First-principles data

monoclinic IGZO [#10], O–Hf defect pair (O(i)–Hf(In)), Ga and Zn ordered in rows, charge -1, on the O site with 1 Zn at 1.98 Å and 3 In at 2.15 to 2.17 Å and the In site with 6 O at 2.15 to 2.21 Å, atom: O with 1 Hf at 2.04 Å, 2 Zn at 2.04 to 2.58 Å, 1 In at 2.06 Å and 4 O at 2.40 to 2.55 Å, part of the defect
functional: r²SCAN ΔSCF
remark: such values missed their lab check
core-level O 1s binding-energy shift (relative to the mean over O's sites in the perfect crystal): -1.81 eV
initial-state part of the O 1s shift (relative to the mean over O's sites in the perfect crystal): -1.75 eV
final-state (screening) part of the O 1s shift (relative to the mean over O's sites in the perfect crystal): -0.06 eV